Simulation summary

| Formula | Space group | Case | Theory | Result |
|---|---|---|---|---|
| Cd2SeTe | P4/mmm | at 1.5 GPa | PET-OMat-S (machine-learned potential) | mean atomic volume 25.7 Å3/atom |
| orthorhombic intermetallic In$_3$Ga | Cmmm, No. 65 | at 4 gigapascals | PET-OMat-S (machine-learned potential) | lowest zone-centre optic mode frequency (negative when imaginary) 31.83 cm^-1 |
| TaMo | Pm-3m | - | PBEsol | bulk modulus B$_0$ 246 GPa |
| orthorhombic intermetallic TiMo | Cmmm, No. 65 | -2.4% axial strain in the [010] direction | SevenNet-l3i5 (machine-learned potential) | energy relative to the unstrained structure 3.803 meV per atom; uniaxial stress (tension positive) -3.077 GPa |